{"formula": "UAlSr2S6", "sg": "P21/c", "xc": "r2SCAN", "effective electron mass in the b direction [m₀]": 1.1, "me* along a [m₀]": 2.2, "electron effective mass perpendicular to the ab plane [m₀]": 12}
{"formula": "Fe2La2O3S2", "sg": "I4/mmm", "xc": "r2SCAN", "∂Eg/∂p [meV/GPa]": -2.9, "calculated bandgap volume deformation potential αV [eV]": 0.26, "calculated rate of change of the minimum vertical gap with the natural logarithm of volume [eV]": 0.24, "logarithmic derivative of the magnetic moment with respect to volume": 0.11, "bulk modulus (K) [GPa]": 88.7}
{"formula": "Mn3B4", "sg": "Immm", "xc": "r2SCAN", "ΔHf [eV atom⁻¹]": -0.4, "measured": "formation enthalpy -236.4 kJ/mol (orthorhombic, 298 K)"}
{"formula": "TlGeVI6", "sg": "P312", "xc": "r2SCAN+U+rVV10 shifted to the HSE06 gap", "calculated E_onset − Eg [eV]": 0.27, "photon energy hν at the 10 per micron onset of direct absorption [eV]": 0.78, "coefficient of direct absorption for 589 nm light [per μm]": 4.5, "η_max of an ideal 0.5 μm thick solar cell (direct transitions only) [%]": 11.8}
{"formula": "CaTi3B4O12", "sg": "C2", "xc": "r2SCAN+U", "distance between the nearest boron and oxygen atoms [Å]": 1.35, "distance between the nearest titanium and oxygen atoms [Å]": 1.90, "distance between the nearest calcium and oxygen atoms [Å]": 2.36}
{"formula": "BaSc2Pt9", "sg": "R-3m", "xc": "r2SCAN", "magnitude of CQ(Sc) [MHz]": 0.393, "highest Sc NQR frequency [MHz]": 0.084}
{"formula": "Zn6IrRh", "sg": "Pmm2", "xc": "r2SCAN", "lightness (L*)": 80, "CIELAB a* (+ red, − green)": 0.00, "CIELAB b* (+ yellow, − blue)": 4, "metric chroma C*ab": 4}
{"formula": "La6Al2Sn", "sg": "Immm", "xc": "r2SCAN", "Fermi-level DOS including spin-orbit effects [per eV per atom]": 0.90}
{"formula": "BaCaSe2O8", "sg": "R-3", "xc": "r2SCAN", "bulk modulus K [GPa]": 48}
{"formula": "GaCuIrMg", "sg": "F-43m", "xc": "r2SCAN", "elastic stiffness C11 [GPa]": 159, "elastic stiffness C12 [GPa]": 147, "elastic stiffness C44 [GPa]": 87.5}
{"formula": "Ga3Ni2Gd", "sg": "P6/mmm", "xc": "r2SCAN", "principal component of the electric field gradient at the gadolinium site [×10²¹ V/m²]": 12.7, "quadrupole asymmetry parameter for gadolinium": 0.01, "magnitude of CQ(Gd) [MHz]": 390, "highest Gd NQR frequency [MHz]": 195, "principal component of the electric field gradient at the nickel site [×10²¹ V/m²]": 1.30, "quadrupole asymmetry parameter for nickel": 0.07}
{"formula": "MoCdTlF6", "sg": "P-31c", "xc": "r2SCAN+U", "magnitude of CQ(Mo) [MHz]": 1.02, "highest Mo NQR frequency [MHz]": 0.307, "principal component of the electric field gradient at the fluorine site [×10²¹ V/m²]": -6.48, "quadrupole asymmetry parameter for fluorine": 0.94}